Compound; Space group; Case; Theory; Result
brownmillerite-type Sr2In2O5; -; (100) in-plane biaxial strain of -2.4%; r2SCAN meta-GGA; "maximum distance from In to its first-shell neighbors 2.293 Å; lattice strain Δd/d0 of the (100) planes 2.598 %"
Sc2InAlN4; Pm; +0.5% biaxial strain in the (010) plane; r2SCAN meta-GGA; "maximum distance from In to its first-shell neighbors 2.219 Å; lattice strain Δd/d0 of the (010) planes -0.473 %"
As1 Ga2 In3 P4; Imm2; -; HSE06 hybrid DFT; maximum distance from In to its first-shell neighbors 2.603 Å
Ga1 I4 In2 Na1; P2/m; +1.5% uniaxial deformation along [001]; r2SCAN meta-GGA; "maximum distance from In to its first-shell neighbors 3.514 Å; mean lateral strain ε_lat -0.580 %"
Ga5 In1 Se3 Te3; Cm; -2% uniaxial deformation along [010]; r2SCAN+D3(BJ); "maximum distance from In to its first-shell neighbors 2.811 Å; mean lateral strain ε_lat 0.541 %"
Ba2In2O5; Ima2; -1.2% uniaxial strain along [100]; r2SCAN meta-GGA; "maximum distance from In to its first-shell neighbors 2.292 Å; mean lateral strain ε_lat 0.455 %"
In1 N4 Sc1 Y2; Pmmm; 2.5 GPa; r2SCAN meta-GGA; "maximum distance from In to its first-shell neighbors 2.437 Å; volume change -1.352 %"
As1 In4 P1 Sb2; Pmm2; -; r2SCAN meta-GGA; maximum distance from In to its first-shell neighbors 2.801 Å
In5 P4 Sb1; Imm2; (100) in-plane biaxial strain of -2.4%; r2SCAN meta-GGA; "maximum distance from In to its first-shell neighbors 2.762 Å; lattice strain Δd/d0 of the (100) planes 1.774 %"
Al3 In1 P4; Amm2; 3 GPa; r2SCAN meta-GGA; "maximum distance from In to its first-shell neighbors 2.491 Å; volume change -3.251 %"
As2 In4 N1 P1; Cm; 0.5 GPa; r2SCAN meta-GGA; "maximum distance from In to its first-shell neighbors 2.563 Å; volume change -0.716 %"
InGa3AlAs2Sb3; Cm; at 6 GPa; HSE06 hybrid DFT; "maximum distance from In to its first-shell neighbors 2.721 Å; volume change -8.258 %"
indium monoantimonide-IV; Cmcm; +2.4% uniaxial deformation along [001]; DFT (PBEsol); "maximum distance from In to its first-shell neighbors 3.599 Å; mean lateral strain ε_lat -0.441 %"
orthorhombic yttrium indate; -; (001) in-plane biaxial strain of +1.5%; HSE06 hybrid DFT; "maximum distance from In to its first-shell neighbors 2.246 Å; lattice strain Δd/d0 of the (001) planes -1.344 %"
Al2 In1 N3; Imm2; (010) in-plane biaxial strain of -0.5%; r2SCAN meta-GGA; "maximum distance from In to its first-shell neighbors 2.168 Å; lattice strain Δd/d0 of the (010) planes 0.282 %"
In4 P3 Sb1; Amm2; -; r2SCAN meta-GGA; maximum distance from In to its first-shell neighbors 2.759 Å
Al1 As1 In3 N2 P1; P1; -; HSE06 hybrid DFT; maximum distance from In to its first-shell neighbors 2.212 Å
Au3 In1; Pmmn; (001) in-plane biaxial strain of +1.5%; r2SCAN meta-GGA; "maximum distance from In to its first-shell neighbors 3.056 Å; lattice strain Δd/d0 of the (001) planes -2.234 %"
Al1 Ga1 In4 P4 Sb2; P1; -; HSE06 hybrid DFT; maximum distance from In to its first-shell neighbors 2.808 Å
B1 Ga2 In1 P1 Sb3; Cm; (010) in-plane biaxial strain of +1%; r2SCAN meta-GGA; "maximum distance from In to its first-shell neighbors 2.757 Å; lattice strain Δd/d0 of the (010) planes -0.871 %"
Cd1 Ga1 In1 Se2 Te2; C2; 1 GPa; r2SCAN meta-GGA; "maximum distance from In to its first-shell neighbors 2.784 Å; volume change -2.995 %"
In3Al2P4Sb; Imm2; -; HSE06 hybrid DFT; maximum distance from In to its first-shell neighbors 2.751 Å
As4 Ga1 In4 P1; Imm2; -; r2SCAN meta-GGA; maximum distance from In to its first-shell neighbors 2.630 Å
As2 Ga2 In3 P3; Imm2; (001) in-plane biaxial strain of -1%; HSE06 hybrid DFT; "maximum distance from In to its first-shell neighbors 2.604 Å; lattice strain Δd/d0 of the (001) planes 0.961 %"
In2 Rh1; Cmc2_1; +1.5% uniaxial deformation along [001]; r2SCAN meta-GGA; "maximum distance from In to its first-shell neighbors 2.726 Å; mean lateral strain ε_lat -0.635 %"
Al2 In1 N1 P2; Imm2; 2 GPa; r2SCAN meta-GGA; "maximum distance from In to its first-shell neighbors 2.518 Å; volume change -1.832 %"
Au1 In1 Te4; C2/m; (001) in-plane biaxial strain of +1.5%; DFT (PBEsol); "maximum distance from In to its first-shell neighbors 2.968 Å; lattice strain Δd/d0 of the (001) planes -0.935 %"
In1 S4 Sb1; P2/m; -0.5% uniaxial deformation along [010]; HSE06+D3; "maximum distance from In to its first-shell neighbors 2.643 Å; mean lateral strain ε_lat 0.131 %"
ScInAl2N4; P2/m; -1% biaxial strain in the (001) plane; r2SCAN meta-GGA; "maximum distance from In to its first-shell neighbors 2.262 Å; lattice strain Δd/d0 of the (001) planes 0.350 %"
Ag1 In1 S5 Zn3; P1; 4 GPa; r2SCAN meta-GGA; "maximum distance from In to its first-shell neighbors 2.476 Å; volume change -4.966 %"